Computed values

MoP2(100) surface [No. 36], 9.4 Å film by HISS (remark: doubtful: it includes the strain energy of another functional's geometry) => surface energy 2.7 J/m²
Nb2Ru3Sn2 [No. 160] by r²SCAN => calculated widest gap near the Fermi level 0.273 eV, calculated gap between filled and empty levels 0.273 eV
Mg2Pd5P2 [No. 123], Li atom occupying a Pd lattice site (14-fold site), 1 in 20 by r²SCAN+SOC => density of states within about 0.4 eV of the Fermi level 0.231 states/eV per atom
CuAlBr4 [No. 112], Zn atom occupying an Al lattice site, 1 in 4 by r²SCAN => lattice constant a 5.878 Å, lattice constant c 10.24 Å, mean distance from the doped site to its 4 nearest neighbours 2.415 Å, change in volume per atom 0.869 %